[DFT (r2SCAN)] ScRuP (P-62m): net moment = 0.00 μB per atom
[DFT (r2SCAN)] Hf2AsN (P6_3/mmc): net moment = 0.00 μB per atom